At the a mean-field microkinetic model on rev-vdW-DF2 (worse than guessing on published processes) level, thermal atomic layer deposition of ruthenium on Ru(0001) using sequential pulses of bis(ethylcyclopentadienyl)ruthenium, NH3 and H2 (doses: 10 Pa for 2 s then 100 Pa for 10 s then 100 Pa for 10 s, with 5 s purges) (remark: this model missed its lab check; the model has no sink for the precursor's carbon, so any that stays limits growth; self-limited growth, with solid C favoured) shows a net Ru GPC at 400 °C of 0.56 atoms/nm².